Q: What does PBEsol give for Li6CO [P-6m2, #187]?
A: The near-Fermi-level density of states (DOS, window half-width ≈ 0.2 eV) is 0.124 states/eV per atom.

Task: estimate the PBE result for the Nb-Pt-Cu compound Nb2PtCu [P4/mmm, #123].
Answer: near-Fermi-level density of states (DOS, window half-width ≈ 0.2 eV) 1.104 states/eV per atom

Q: What does r2SCAN give for the lead germanide Pb3Ge5 [Pm, #6]?
A: The near-Fermi-level density of states (DOS, window half-width ≈ 0.2 eV) is 0.272 states/eV per atom.

Task: estimate the r2SCAN result for HfZn2 [Fd-3m] (on the lattice of HfCo2).
Answer: near-Fermi-level density of states (DOS, window half-width ≈ 0.2 eV) 1.000 states/eV per atom, arithmetic mean of the Voigt and Reuss shear moduli 100.8 GPa, VRH Young's modulus 264.6 GPa, elastic constant C11 374.7 GPa, elastic constant C12 164.6 GPa and elastic constant C44 98.07 GPa